Simulation summary

Within HSE06, Cr2MnSe6Si in R3 ((0001) in-plane biaxial strain of +2%) is found to have a volume per atom of 21.0 Å³/atom. Hf3Te8V in R-3m was studied in rev-vdW-DF2, where its volume per atom equals 29.4 Å³/atom. Al3As4B2Sb in Imm2 was studied in PBEsol, where its volume per atom equals 20.0 Å³/atom. Within HSE06, Cr3As2O8 in P-1 (remark: not the ground state) is found to have a volume per atom of 13.2 Å³/atom.